Computed values

4H-SiC (space group P6₃mc) with 1.56% of the C atoms replaced by Te (7.6×10²⁰ cm⁻³), periodic array of neutral dopants, site beside 4 Si (hexagonal), at the undoped r2SCAN lattice, site symmetry m, no spin-orbit coupling by LAK on r²SCAN geometries (remark: not checked against measurements; another form is close in energy, and other methods may prefer it; the valence band edge is ill-defined) → calculated lowest in-gap IB mean energy, E − E_VBM 0.10 eV, calculated low-energy edge of the first impurity band in the forbidden gap, referenced to the valence band edge -0.23 eV, calculated maximum energy of the lowest defect band in the gap above the valence band edge 0.32 eV, occupancy of the lowest in-gap impurity band 100 %, Te weight of the lowest impurity band in the band gap 23 %, Te-neighbor share of the lowest in-gap impurity band 6 %